Sb impurity in strained Si(001) under H (ε = +0.5%, Δμ_H = −0.28 eV) by VASP (PBE) => surface energy per unit area 0.538 J m-2, chemical potential at which the surface clears -0.950 eV, averaged surface stress 0.537 N/m, distance to the nearest phase transition 0.15 eV, segregation energy E_seg -1.28 eV
CsNdO₆Ti₂ (P4/mmm) by r²SCAN, for its lowest face (remark: 4f levels left out) => E_surf 0.30 J m-2, surface ionization energy 4.13 eV
Si impurity in strained Ge(001) under Bi (ε = +1.8%, Δμ_Bi = −0.08 eV) by our DFT code (r²SCAN) => surface energy per unit area 0.384 J m-2, chemical potential at which the surface clears -0.764 eV, averaged surface stress -0.191 N/m, distance to the nearest phase transition 0.68 eV, segregation energy E_seg 0.0875 eV
Sn impurity in strained Ge(001) under I (ε = +2.5%, Δμ_I = −0.3 eV) by DFT (r2SCAN) => surface energy per unit area 0.575 J m-2, distance to the nearest phase transition 0.43 eV, segregation energy E_seg -0.344 eV
Mg2Zr3As5 (C2/m) by r²SCAN, for its lowest face => E_surf 0.59 J m-2, Φ 4.17 eV